DFT results

1. In2GaP3 (space group I-4m2), pressure: 2 GPa: PBEsol (remark: without LO-TO splitting) maximum zone-center phonon frequency (no LO-TO splitting) 352 cm-1
2. MgPbSn2Te4 (space group P2/m): PBEsol (remark: without LO-TO splitting) maximum zone-center phonon frequency (no LO-TO splitting) 166 cm-1
3. Ti4CuGaN2 (space group P-6m2): PBEsol (remark: without LO-TO splitting) maximum zone-center phonon frequency (no LO-TO splitting) 614 cm-1
4. YMn2Cu (space group R3m): r2SCAN (remark: without LO-TO splitting) maximum zone-center phonon frequency (no LO-TO splitting) 335 cm-1